DFT results

F-43m BP with [C_P] = 1.3×10²¹ cm⁻³ (3.12% of P sites) (periodic array of neutral dopants, at the undoped r2SCAN lattice, no spin-orbit coupling) was studied in TASK on r2SCAN geometries (remark: not checked against measurements), where its band velocity relative to the undoped band's (corrected for the array's band folding, at the Fermi surface) equals 0.99, its spectral weight kept by the unfolded band (at the Fermi surface) equals 98 %, its share of the band on C (at the Fermi surface) equals 2.3 % and its share of the band on the replaced atom before doping (at the Fermi surface) equals 1.8 %. Within HSE06, a defect pair of a substitutional carbon dopant and iron at an interstitial site in diamond cubic Si (net spin 3 μB at charge +1 and 2 μB at charge 0, in a metastable form at charge 0) (remark: the pair isn't bound at some charges; from an extrapolated curve; such barriers missed their lab check, and real ones can be far lower) is found to have a classical capture barrier from the configuration-coordinate curves (electron capture at charge +1) of 0.02 eV and a classical capture barrier from the configuration-coordinate curves (hole capture at charge 0) of 1.21 eV. the reaction cyclo[CH(SiI2)CHCHCHCH]* → (Cp)* + SiI2* on Mo/Si-terminated tetragonal MoSi2(110) was studied in RPBE//rev-vdW-DF2 (remark: not checked against measurements), where its reaction energy (each species adsorbed separately) equals 0.46 eV. Within r2SCAN on HSE06 geometries, a defect pair of a substitutional calcium impurity at the aluminum site and a vacancy on the oxygen sublattice in corundum (Al₂O₃) (charge +2, spin 1/2, about C1 symmetry, nucleus: Al with 6 O at 1.84 to 2.02 Å, 2.02 Å from the atom with the most spin) (remark: the isotropic part lacks core polarization) is found to have an isotropic ²⁷Al hyperfine coupling a of -11.2 MHz and an axial ²⁷Al hyperfine coupling b (A∥ = a + 2b) of 0.71 MHz. Within RPBE//r2SCAN+rVV10, the reaction In-O-H* + AlMe3 → In-O-AlMe2* + CH4 (next cycle's ligand exchange; following O-H* + InMe3 → O-InMe2* + CH4 and then O-InMe2* + H2O → O-InMe(OH)* + CH4 and then O-InMe(OH)* + H2O → O-In(OH)2* + CH4; the grafted In is bonded to one O and one OH of the surface) on low-cristobalite SiO₂(101) carrying 4.9 single (Q³) SiOH groups per 100 Å² (1.63 nm² cell) (remark: r2SCAN+rVV10 missed its lab check on barriers; the barrier counts from a state in which a bond has already changed; the starting surface has a lower form) is found to have a transition-state energy (relative to the separated reactants) of -0.28 eV and a reverse barrier (largest rise from a minimum to a saddle) of 1.26 eV. Within optB88-vdW//rev-vdW-DF2, H₂ on Al/Ir-terminated IrAl(110) with 4.9 preadsorbed I atoms/nm² (1.02 nm² cell) (remark: the same calculation in rev-vdW-DF2 missed its lab check on clean surfaces; it may split as it lands) is found to have an adsorption energy (negative if bound) of -0.09 eV and a change in adsorption energy from the clean surface (positive if weaker) of -0.03 eV. Within PBEsol, Mn_3/β-Mo₂N(001) (bare surface) (lowest form found, unreacted with the surface) (remark: the same calculation in r2SCAN+rVV10 missed its lab check; rests on an intact structure that is metastable against reacting with the surface) is found to have a binding energy per atom against isolated adatoms (positive if bound) of 0.24 eV, an energy to detach one atom as an isolated adatom of 0.64 eV and a binding energy per atom against free atoms (positive if bound) of 3.60 eV. Within r2SCAN, F at a vacancy trap on the Hf sublattice of cubic HfC [Fm3̄m, No. 225] (remark: not checked against measurements; the lone vacancy reconstructs, with host C displaced off the lattice sites) is found to have a log10 of the vacancies per host atom needed to trap half of the F (100 °C) of -75.4, a log10 of the vacancies per host atom needed to trap half of the F (400 °C) of -41.4 and a log10 of the vacancies per host atom needed to trap half of the F (800 °C) of -25.6. Within RPBE on rescaled r2SCAN geometries, (111) cleavage through a layer of substitutional Mo on Co sites in cubic CoSi₂ [Fm3̄m, No. 225] (fluorite-type structure, 2.05 Mo per nm² or 1 per 4 primitive cells of the plane, neutral cell, cut between atomic planes 1.53 Å apart, with Si outermost on both sides) (remark: not checked against measurements) is found to have a change in the relaxed work of separation per Mo atom (its segregation energy from the crystal to the new surface, negative if it embrittles) of -0.73 eV, a relative change in the relaxed work of separation (from the pure crystal's) of -8.8 % and a relaxed work of separation (both faces together) of 2.39 J/m². An O atom (bonded to 2 In and 2 Zn; to 1 In and 3 Zn without the defect; 2.29 Å from the defect) at an O vacancy with one H 2.7 Å away (charge -1; as H on metal; the missing O was bonded to 1 In and 3 Zn; the metals nearest to the vacant site are Zn at 1.6 Å, Zn at 1.8 Å, In at 2.0 Å, Zn at 2.2 Å and Zn at 3.1 Å) in amorphous multicomponent oxide with In, Ga and Zn cations in a mole ratio of 5:1:6 was studied in r2SCAN (remark: such values missed their lab check; a learned potential made the glass; it may ionize in a larger cell; metals trap two of the electrons, and in HSE06 such forms are almost never as stable as charge +1), where its quadrupole coupling C_Q of ¹⁷O equals 3.04 MHz and its field-gradient asymmetry η equals 0.79. A Ti atom (in C6H18N3Ti; bonded to 3 N, and to O of the surface) of the adsorbed product of the step O-H* + Ti(NMe2)4 → O-Ti(NMe2)3* + HNMe2 on Ge(100)-(2×1) slab with one OH at the same end of every dimer in a row and one H at the opposite end (coverage 0.78 per nm²) was studied in r2SCAN ΔSCF on r2SCAN+rVV10 geometries (remark: its lab check passed, but had no case like this; its calibration, in a metal, may not carry over; the product may have lower forms; less sure, as electrons probably drifted into a level that the hole pulls down; less sure for a transition metal in a compound), where its core-level Ti 2p3/2 binding energy (from the vacuum level of the adsorbate-free surface, calibrated to one measured line) equals 460.36 eV. Within r2SCAN, an unsupported (100) film with a thickness of 0.8 nm, made of tetragonal CuAl₂ [I4/mcm, No. 140] (8 atomic layers, both faces Al-terminated and cut 1.09 Å above the next Al layer, with 3.5 Cl atoms/nm² adsorbed in an ordered layer on the top face) is found to have a density of states at the Fermi level (per atom of the conductor) of 0.332 states/(eV atom).